crystal & space group & case & method & remark & ionization energy [eV] \\
\hline
Cd2HgO3 & R-3m & (11-20) surface, 3.4 Å film & DFT (r2SCAN) & - & 5.65 \\
V2MnBr6 & C2/m & sheet, 2 layers & optB86b-vdW & not the ground state & 4.73 \\
BiAlTe3(110) & P21/m, monoclinic & 11.1 Å thick film & DFT (PBEsol) & - & 5.43 \\
Ga2AlNAs2(010) & Cm, monoclinic & 3.7 Å thick film & hybrid DFT (HSE06) & - & 6.08 \\
InBP2(11-20) & P3m1, trigonal & 3.6 Å thick film & r2SCAN+SOC & - & 5.40 \\
Sr5N2S2(100) & C2/m, monoclinic & 11.3 Å thick film & HISS & - & 3.80 \\
Zr4S7Se & Cm, monoclinic & 2D sheet, layer count 2 & DFT (r2SCAN) & - & 6.59 \\
In2AsBi(110) & I-42d, tetragonal & 9.2 Å thick film & TASK & - & 4.60 \\
RbMgIrCl6(11-20) & P312, trigonal & 12.5 Å thick film & DFT (r2SCAN) & - & 6.45 \\
Y4N2Te3 & C2/m & (010) surface, 4.0 Å film & hybrid DFT (HSE06) & - & 6.09 \\
HfSSe & C2/c, monoclinic & 2D sheet, 1 monolayer & DFT-LDA & - & 6.06 \\
Pt3Se4Te2 & - & Bi substituting for Pt (next to 3 Se and 3 Te) in a sheet, 1 in 9 & MS2 & doubtful & 4.96 \\
Sr2Zn3As2O2(100) & I4/mmm, tetragonal & 8.1 Å thick film & vdW-DF3-opt2 & - & 3.99 \\
Ca5S4Se(010) & C2/m, monoclinic & 8.0 Å thick film & hybrid DFT (HSE06) & - & 5.08 \\
YInSe3(100) & P21/m, monoclinic & 13.9 Å thick film & HLE16 & - & 6.88 \\
CdHg2S2Se(010) & Cmc21, orthorhombic & 7.3 Å thick film & DFT (PBEsol) & - & 5.60 \\
SrTiN2(100) & P4/nmm, tetragonal & 9.6 Å thick film & DFT (r2SCAN) & - & 3.51 \\
Hg3Zn2SeTe4 & Imm2 & (010) surface, 8.9 Å film & hybrid DFT (HSE06) & - & 5.40 \\
Ca2PbSnO6(010) & P21/c, monoclinic & 11.6 Å thick film & hybrid DFT (HSE06) & - & 7.19 \\
Tl2ReCl6(111) & Fm-3m, cubic & 16.9 Å thick film & HISS & not the ground state & 7.47 \\
K2Li3Br5(010) & C2/m, monoclinic & 8.4 Å thick film & SCAN+rVV10 & - & 6.57 \\
rhombohedral barium bismuth oxide(11-20) & R-3, rhombohedral & 12.4 Å thick film & r2SCAN+rVV10 & - & 5.00 \\
K2CdSnS4(001) & I-42m, tetragonal & 6.7 Å thick film & DFT (r2SCAN) & - & 6.40 \\
InSiTe3 & P-31m, trigonal & 2D sheet, layer count 2 & HSE06+D3 & - & 5.61 \\